{"compound": "gas-phase reaction Bi(NHMe)3 → BiH(NHMe)2 + HN=CH2", "method": "transition-state theory on CCSD(T)//PBE0-D3(BJ)", "remark": "not checked against measurements", "decadic logarithm of k∞ in s⁻¹ at a temperature of 200 °C": -7.5, "decadic logarithm of k∞ in s⁻¹ at a temperature of 300 °C": -3.9, "decadic logarithm of k∞ in s⁻¹ at a temperature of 400 °C": -1.4}
{"compound": "gas-phase reaction Se(tBu)2 → SeH(tBu) + Me2C=CH2", "method": "transition-state theory on ωB97M(2)//PBE0-D3(BJ)", "remark": "not checked against measurements", "decadic logarithm of k∞ in s⁻¹ at a temperature of 200 °C": -10.8, "decadic logarithm of k∞ in s⁻¹ at a temperature of 300 °C": -6.4, "decadic logarithm of k∞ in s⁻¹ at a temperature of 400 °C": -3.3}
{"compound": "gas-phase reaction InH2(NiPr2) → InH3 + iPrN=CMe2", "method": "transition-state theory on ωB97M(2)//PBE0-D3(BJ)", "remark": "not checked against measurements", "decadic logarithm of k∞ in s⁻¹ at a temperature of 200 °C": -0.7, "decadic logarithm of k∞ in s⁻¹ at a temperature of 300 °C": 1.7, "decadic logarithm of k∞ in s⁻¹ at a temperature of 400 °C": 3.5}
{"compound": "the gas-phase reaction Si(OiPr)4 → SiH(OiPr)3 + Me2CO", "method": "transition-state theory on CCSD(T)//PBE0-D3(BJ)", "remark": "not checked against measurements", "decadic logarithm of k∞ in s⁻¹ at a temperature of 200 °C": -20.6, "decadic logarithm of k∞ in s⁻¹ at a temperature of 300 °C": -14.6, "decadic logarithm of k∞ in s⁻¹ at a temperature of 400 °C": -10.4}
{"compound": "gas-phase reaction Mo(O)HBr2 → MoOBr + HBr", "method": "transition-state theory on CCSD(T)//PBE0-D3(BJ)", "remark": "not checked against measurements; the saddle lies below the separated products; a large T1 diagnostic; the products need a change of spin", "decadic logarithm of k∞ in s⁻¹ at a temperature of 200 °C": -11.3, "decadic logarithm of k∞ in s⁻¹ at a temperature of 300 °C": -6.9, "decadic logarithm of k∞ in s⁻¹ at a temperature of 400 °C": -3.8}
{"compound": "gas-phase reaction In(tBu)Cl2 → InHCl2 + Me2C=CH2", "method": "transition-state theory on PBE0-D3(BJ)", "remark": "not checked against measurements", "decadic logarithm of k∞ in s⁻¹ at a temperature of 200 °C": -10.6, "decadic logarithm of k∞ in s⁻¹ at a temperature of 300 °C": -6.5, "decadic logarithm of k∞ in s⁻¹ at a temperature of 400 °C": -3.6}
{"compound": "gas-phase reaction BMe2(NiPr2) → BHMe2 + iPrN=CMe2", "method": "transition-state theory on PBE0-D3(BJ)", "remark": "not checked against measurements", "decadic logarithm of k∞ in s⁻¹ at a temperature of 200 °C": -9.2, "decadic logarithm of k∞ in s⁻¹ at a temperature of 300 °C": -5.2, "decadic logarithm of k∞ in s⁻¹ at a temperature of 400 °C": -2.3}
{"compound": "gas-phase reaction InH2Et → InH + C2H6", "method": "transition-state theory on ωB97M-V//PBE0-D3(BJ)", "remark": "not checked against measurements", "decadic logarithm of k∞ in s⁻¹ at a temperature of 200 °C": -13.8, "decadic logarithm of k∞ in s⁻¹ at a temperature of 300 °C": -9.0, "decadic logarithm of k∞ in s⁻¹ at a temperature of 400 °C": -5.7}
{"compound": "gas-phase reaction InCl2(NEt2) → InHCl2 + EtN=CHMe", "method": "transition-state theory on CCSD(T)//PBE0-D3(BJ)", "remark": "not checked against measurements", "decadic logarithm of k∞ in s⁻¹ at a temperature of 200 °C": -3.6, "decadic logarithm of k∞ in s⁻¹ at a temperature of 300 °C": -0.7, "decadic logarithm of k∞ in s⁻¹ at a temperature of 400 °C": 1.4}
{"compound": "gas-phase reaction Ga(NMe2)3 → GaH(NMe2)2 + MeN=CH2", "method": "transition-state theory on ωB97M-V//PBE0-D3(BJ)", "remark": "not checked against measurements", "decadic logarithm of k∞ in s⁻¹ at a temperature of 200 °C": -7.7, "decadic logarithm of k∞ in s⁻¹ at a temperature of 300 °C": -4.0, "decadic logarithm of k∞ in s⁻¹ at a temperature of 400 °C": -1.4}
{"compound": "gas-phase reaction BH2Br → BH + HBr", "method": "transition-state theory on CCSD(T)//PBE0-D3(BJ)", "remark": "not checked against measurements; the saddle lies below the separated products", "decadic logarithm of k∞ in s⁻¹ at a temperature of 200 °C": -30.6, "decadic logarithm of k∞ in s⁻¹ at a temperature of 300 °C": -22.6, "decadic logarithm of k∞ in s⁻¹ at a temperature of 400 °C": -17.0}
{"compound": "gas-phase reaction Ti(MeCp)(OiPr)3 → Ti(MeCp)(OH)(OiPr)2 + propene", "method": "transition-state theory on ωB97M-V//PBE0-D3(BJ)", "remark": "not checked against measurements", "decadic logarithm of k∞ in s⁻¹ at a temperature of 200 °C": -14.7, "decadic logarithm of k∞ in s⁻¹ at a temperature of 300 °C": -9.8, "decadic logarithm of k∞ in s⁻¹ at a temperature of 400 °C": -6.3}